Simulation summary

Formula; Symmetry; Case; Functional; Result
Cu2Te; C2/m; -; r2SCAN+D3(BJ)-ATM; density of states within about 0.4 eV of the Fermi level 0.225 states/eV per atom
Cu2HgSnSe3Te; Cm; -; OFR2; density of states within about 0.4 eV of the Fermi level 0.164 states/eV per atom
SnTiNb2S8; -; ultrathin sheet; HISS; density of states within about 0.4 eV of the Fermi level 0.271 states/eV per atom
orthorhombic BaCu2Ga5; Immm, no. 71; -; r2SCAN; density of states within about 0.4 eV of the Fermi level 0.299 states/eV per atom
Mn4ZnGaC2; P-6m2; -; r2SCAN+rVV10; "density of states within about 0.4 eV of the Fermi level 0.368 states/eV per atom; spin polarisation near the Fermi level -28.52 %; largest spin moment on one atom 2.528 μB"
TiTaWAl; F-43m; -; PBEsol; density of states within about 0.4 eV of the Fermi level 0.634 states/eV per atom
Sr3Mn2FeO9; P3m1; Sc substituting for Sr (site 2 of 3), 1 in 9; r2SCAN; "density of states within about 0.4 eV of the Fermi level 0.147 states/eV per atom; net spin moment of the cell 13 μB; largest spin moment on one atom 3.410 μB"
Sr2Au4GaAl3; P-4m2; -; rSCAN; density of states within about 0.4 eV of the Fermi level 0.434 states/eV per atom